Ca4Pd3 (R-3m) / r2SCAN / permittivity at 633 nm (ε1): -9.5 / permittivity at 633 nm (ε2): 11
Cs2TlCd2Br7 (I4/mmm) / r²SCAN+rVV10 / nearest neighbours (Cd–Br): 2.70 Å / nearest neighbours (Cs–Br): 3.58 Å / nearest neighbours (Tl–Br): 3.71 Å
La3Ni9Si2 (Immm) / r2SCAN / colour CIELAB (L*): 80 / colour CIELAB (a*): -1 / colour CIELAB (b*): 5 / colour CIELAB (C*): 6
Li2MnSbSe4 (P2/m) / r2SCAN / magnetisation: 0.29 T / spin polarisation at Fermi level: 52 %
RbSn2Cl5 (I4/mcm) / r²SCAN+rVV10 / shear modulus: 11.1 GPa / Young's modulus: 27.4 GPa / Poisson ratio: 0.23 / density: 3.70 g/cm³ / hydrostatic bulk modulus: 16.6 GPa / universal anisotropy index: 0.31
FeIr6Ga (P4/mmm) / r2SCAN / magnetic moment: 0.44 μB per atom
CaRh2TeO6 (R3) / r²SCAN with spin–orbit coupling / valence spin splitting: 56 meV / conduction spin splitting: 44 meV
CuMnS2 (I-42d) / r2SCAN / electrons per atom (filled shells, Cu 3d): 9.6 / band centre from the Fermi level (filled shells, Cu 3d): -2.37 eV / electrons per atom (filled shells, Mn 3d): 5.3 / band centre from the Fermi level (filled shells, Mn 3d): -3.07 eV / electrons per atom (filled shells, S 3p): 4.9 / band centre from the Fermi level (filled shells, S 3p): -3.61 eV
double perovskite Cs2NaYbCl6 / r²SCAN+rVV10 / magnetic moment: 0.00 μB per atom
VMoRh6 (P4/mmm) / r2SCAN / wavelength (dip in reflectance): 690 nm / reflectance (dip in reflectance): 70 %
Mg30CoNbO32 (P4/mmm) / r²SCAN+U / electron density of states mass: 8.3 m_e / effective density of conduction states at 300 K: 5.9e+20 per cm³ / distance to the next conduction band of its spin: 1.08 eV / distance to the conduction bottom of the other spin: 0.84 eV / hole density of states mass: 18 m_e / effective density of valence states at 300 K: 1.9e+21 per cm³
magnesium sulfide (P6_3mc) / r2SCAN / mean Bader charge (Mg): 1.68 e / mean Bader charge (S): -1.68 e
Cu2FeZr3S8 (R-3m) / r2SCAN / mean spins with what they induce (Fe): 4 μB
LuFe2O4 (Pm) / r²SCAN+U / elastic constant (C11): 202 GPa / elastic constant (C12): 118 GPa / elastic constant (C13): 94.2 GPa / elastic constant (C22): 270 GPa / elastic constant (C23): 172 GPa / elastic constant (C33): 310 GPa
NH4BPO4F (P2_13) / r2SCAN / mean Bader basin volume (N): 15.8 Å³ / mean Bader basin volume (H): 2.9 Å³ / mean Bader basin volume (B): 1.1 Å³ / mean Bader basin volume (P): 2.8 Å³ / mean Bader basin volume (O): 15.6 Å³ / mean Bader basin volume (F): 16.7 Å³
Mg2Co5AlB2 (P4/mbm) / r2SCAN / nearest neighbours (Co–B): 2.00 Å / nearest neighbours (Co–Al): 2.45 Å / nearest neighbours (Mg–B): 2.48 Å
C8H12CdN6S4 (P21/c) / r²SCAN+rVV10 / electron density of states mass: 7.3 m_e / effective density of conduction states at 300 K: 4.9e+20 per cm³ / distance to the next conduction band: 0.00 eV / hole mass: 16 m_e / hole density of states mass: 16 m_e / effective density of valence states at 300 K: 1.6e+21 per cm³
Mg30NiCrO32 (P4/mmm) / r²SCAN+U / mean Bader basin volume (Mg): 4.5 Å³ / mean Bader basin volume (Ni): 8.8 Å³ / mean Bader basin volume (Cr): 9.2 Å³ / mean Bader basin volume (O): 13.9 Å³
CaY2Au2 (P4/mbm) / r2SCAN / states at Fermi level with spin-orbit coupling: 0.90 per eV per atom
RbAtF (I4/mmm) / r²SCAN+rVV10 / distance to the next valence band: 1.11 eV
Sr2GeTeSe5 (Cmc21) / r²SCAN+rVV10 / volume: 27.8 Å³ per atom
CrPt9Sn2 (P4/mmm) / r2SCAN / sizes of spin moments (with spin-orbit coupling, Cr): 3.20 μB / net spin moment (with spin-orbit coupling): 3.31 μB per formula unit
LaSc2Pd (P4/mmm) / r2SCAN / magnetic moment: 0.00 μB per atom
BaPt2As2 (C2/m) / r2SCAN / interband ε2 (0.5 eV): 4.6 / interband ε2 (0.75 eV): 10 / interband ε2 (1 eV): 11 / interband ε2 (1.25 eV): 16 / interband ε2 (1.5 eV): 21 / interband ε2 (2 eV): 16
CeCu2Al3 (P6/mmm) / r2SCAN / quadrupole coupling size (Al): 2.37 MHz / highest NQR line (Al): 0.654 MHz
SrAg2In2 (C2/m) / r2SCAN / absorption of a small sphere in water (400 to 700 nm): 25 μm²/μm³ / absorption of a small sphere in water (700 to 1350 nm): 4.0 μm²/μm³
RbScGeTe3 (P2_1/m) / r²SCAN+rVV10 / field gradient Vzz (Rb): -2.69 ×10²¹ V/m² / field gradient's asymmetry (Rb): 0.17 / quadrupole coupling size (Rb): 8.67 MHz / highest NQR line (Rb): 4.36 MHz / field gradient Vzz (Sc): -0.72 ×10²¹ V/m² / field gradient's asymmetry (Sc): 0.67
Cu3Al (Pmmn) / r2SCAN / formation energy: -0.20 eV per atom; vs expt.: Cu3Al (phase not stated): formation enthalpy = -16.8 kcal/mol (298 K)
LaIrZnAl (R3m) / r2SCAN / plasma frequency: 4.18 eV / rms Fermi velocity: 5.43 ×10⁵ m/s / resistivity times mean free path: 17.0 ×10⁻¹⁶ Ω m² / lowest plasma frequency: 2.85 eV / highest plasma frequency: 4.70 eV / resistivity times mean free path along best axis: 13.5 ×10⁻¹⁶ Ω m²
Ca2RhN2 (I4/mmm) / r2SCAN / interband ε2 (3 eV): 8.5 / interband ε2 (5 eV): 2.7
Nb10Ga6C (P-31m) / r2SCAN / plasma frequency: 3.00 eV / rms Fermi velocity: 2.95 ×10⁵ m/s / resistivity times mean free path: 18.9 ×10⁻¹⁶ Ω m² / lowest plasma frequency: 2.07 eV / highest plasma frequency: 4.29 eV / resistivity times mean free path along best axis: 10.5 ×10⁻¹⁶ Ω m²
C2H2BrN3 (Pbca) / r²SCAN+rVV10 / electron effective mass: 4.50 electron masses